hexagonal La2O3 (P-3m1), Al on La's site next to N on O's site, charge +2, spin 1/2, on the O site with 4 La at a mean 2.39 Å, about C1 symmetry, nucleus: La with 7 O at 2.32 to 2.78 Å, 3.54 Å from the atom with the most spin by PBEsol on HSE06 geometries (remark: the isotropic part lacks core polarization) => isotropic hyperfine constant a_iso of ¹³⁹La 11.7 MHz, lanthanum-139 axial hyperfine parameter b (with A∥ = a + 2b) 4.94 MHz